Q: What does HSE06 ΔSCF on r2SCAN+rVV10 geometries give for an O atom (in C4H8O; bonded to C, and to Si of the surface) of reacted butanal (inserted into a surface Si-O bond) on amorphous SiO2 with 4.1 F per nm² (coverage 0.69 per nm²) (remark: its lab check passed, but had no case like this; one small patch, and a learned potential made the glass; the surface is metastable, as it has a lower form; other products may be lower)?
A: The O 1s XPS peak position on a binding-energy scale zeroed at the adsorbate-free surface's vacuum level and calibrated with one measured line is 538.43 eV and the ΔBE(O 1s) vs. the substrate peak is -0.37 eV.

Q: What does r2SCAN ΔSCF on r2SCAN+rVV10 geometries give for a surface O atom (bonded to 2 H and Hf; donating an H bond to O; 1.2 Å below the adsorbate-free surface's top heavy atom) beside reacted Si(nPr)Cl3 (split into C3H7Cl2Si (on O) and Cl (on Hf)) on a-HfO2 with OH coverage of 6.7 nm⁻² (adsorbate coverage of 0.84 per nm²) (remark: its lab check passed, but had no case like this; one small patch, and a learned potential made the glass; other products may be lower)?
A: The O 1s XPS peak position on a binding-energy scale zeroed at the adsorbate-free surface's vacuum level and calibrated with one measured line is 538.16 eV, the ΔBE(O 1s) vs. the substrate peak is 3.81 eV, the O 1s XPS shift due to initial-state effects, measured from the substrate's own peak is 2.14 eV and the O 1s core-level shift from the substrate line (final-state part only) is 1.67 eV.

Q: What does HSE06 ΔSCF on r2SCAN+rVV10 geometries give for a surface O atom (bonded to H and 2 Al, and to O of the adsorbate; donating 2 H bonds to O; level with the adsorbate-free surface's top heavy atom) beside adsorbed atomic O on hydroxylated α-Al2O3(0001) termination with 15.3 μ-OH/nm² (adsorbate coverage of 0.73 per nm²)?
A: The O 1s XPS peak position on a binding-energy scale zeroed at the adsorbate-free surface's vacuum level and calibrated with one measured line is 537.93 eV and the ΔBE(O 1s) vs. the substrate peak is 3.77 eV.